Simulation summary

hcp aluminum (P63/mmc, no. 194), +0.8% uniaxial strain along [0001] by DFT-r2SCAN (remark: without LO-TO splitting) -> top optical phonon 329 cm-1
TaW3 (Immm) by PET-OMAD-S (machine-learned potential) -> lowest optical phonon at the zone centre (negative if imaginary) 137.1 cm⁻¹